compound	space group	method	result
monoclinic AgFeGe₂O₆	C2/c	r2SCAN+U	energy separation to the next valence band of the same spin 0.00 eV
trigonal TmCrTeO₆	P3̄1c	r2SCAN+U	energy separation to the next valence band of the same spin 0.00 eV
orthorhombic RaMnO₂Br	Cmcm	r2SCAN+U	energy separation to the next valence band of the same spin 0.12 eV
monoclinic Ba₆ZnRu₂O₁₂	C2/m	r²SCAN	energy separation to the next valence band of the same spin 0.01 eV
orthorhombic AgNiF₃	Pnma	r2SCAN+U	energy separation to the next valence band of the same spin 0.00 eV
orthorhombic Co₃VSe₂S₂	Cmm2	r²SCAN	energy separation to the next valence band of the same spin 0.01 eV
CaAgPuCl6	P-31c	r2SCAN+rVV10	energy separation to the next valence band of the same spin 0.00 eV; energy separation between the spin-up and spin-down valence-band maxima 1.29 eV
trigonal CsYVCl₆	P312	r2SCAN+U+rVV10	energy separation to the next valence band of the same spin 0.00 eV; energy separation between the spin-up and spin-down valence-band maxima 2.44 eV
monoclinic CaFe₂AmO₆	P2₁	r2SCAN+U	energy separation to the next valence band of the same spin 0.06 eV
CdI2-type VI₂	-	r2SCAN+U+rVV10	energy separation to the next valence band of the same spin 0.02 eV
AgFe(SO4)2	C2/m	r2SCAN+U	energy separation to the next valence band of the same spin 0.00 eV
triclinic C₁₂H₃₂O₂₂Yb₂	P1̄	r2SCAN+rVV10	energy separation to the next valence band of the same spin 0.00 eV; energy separation between the spin-up and spin-down valence-band maxima 0.32 eV
monoclinic NaMnI₃	P2₁/m	r2SCAN+U+rVV10	energy separation to the next valence band of the same spin 0.00 eV
rhombohedral BaMn(BO₃)₂	R3̄	r2SCAN+U	energy separation to the next valence band of the same spin 0.01 eV
monoclinic Na₅CoO₂(CO₃)	P2	r2SCAN+U	energy separation to the next valence band of the same spin 0.00 eV
trigonal Sr₃Sc₂IrO₉	P3̄m1	r²SCAN	energy separation to the next valence band of the same spin 0.09 eV
triclinic Rb₂TlTiI₆	P1̄	r2SCAN+U+rVV10	energy separation to the next valence band of the same spin 0.00 eV
trigonal CuCoIrO₆	P31c	r2SCAN+U	energy separation to the next valence band of the same spin 0.06 eV
monoclinic Ca₂MnWO₆	P2₁/c	r2SCAN+U	energy separation to the next valence band of the same spin 0.00 eV
cubic Ba₂MnSnO₆	Fm3̄m	r2SCAN+U	energy separation to the next valence band of the same spin 0.00 eV
MnZr(AsO4)2	I-4m2	r2SCAN+U	energy separation to the next valence band of the same spin 0.54 eV
monoclinic LiAc₃V₂O₉	C2	r2SCAN+U	energy separation to the next valence band of the same spin 0.06 eV
monoclinic KCrHfS₄	P2/m	r²SCAN	energy separation to the next valence band of the same spin 0.15 eV
orthorhombic CsGd₂F₇	Cmmm	r²SCAN	energy separation to the next valence band of the same spin 0.00 eV